Computed values

With r2SCAN+rVV10, we obtain for inverse perovskite PbBa3N (remark: the magnetic order is undecided) a magnetization M of 0.2 μB per atom.
Calculations on the (100) surface of stishovite (silicon(IV) oxide) with band alignment in G0W0 (on r2SCAN's bands) yield an ionization energy (G0W0) of 10.73 eV and a G0W0 electron affinity of the most stable surface of 1.50 eV. Experiment gives SiO2 (amorphous) an ionisation energy of 9.4 eV and an electron affinity of 0.9 eV (298 K).
Calculations on BP:Be ([Be] = 10^19 cm⁻³, growth temperature 1100 °C, anion share 0.5) with our DFT code (r2SCAN) yield a log10 p (cm^-3) of 18.85, a log10 dopant solubility [cm^-3] of 19.13 and a supersaturation (μ − μ_sat) of -0.0696 eV.
With VASP (PBEsol with hybrid band edges), we obtain for 4H-SiC, doped with 10^17.8 cm⁻³ Al, grown at 1450 °C with anion share 1 and 10^−1 bar of hydrogen, annealed at 1200 °C (remark: hydrogen from H2 or its compound with the anion, whichever gives it the lower chemical potential; in holes, at the solubility limit) a log₁₀ of the upper limit on doping in cm⁻³ of 16.74.